Calculated properties

Task: estimate the TASK result for CsBa₂O₆I [R3, rhombohedral].
Answer: computed E_g 4.0 eV